Calculated properties

We ran DFT-HSE06 on substitutional tin on the gallium site adjacent to antisite arsenic on the gallium sublattice in cubic AsGa (charge 0, spin 1/2, about Cs symmetry, nucleus: As with 3 As at 2.51 Å, part of the defect and with the most spin) and found that its arsenic-75 quadrupolar coupling constant CQ is -211 MHz, its η_EFG is 0.01, its site spin magnetisation (Voronoi-cell integration) is 0.350 electrons, its site-projected net spin of s character (PAW sphere) is 0.050 electrons, its PAW-sphere p spin population of the atom is 0.166 electrons and its d-projected spin magnetization within the atom's PAW sphere is 0.002 electrons.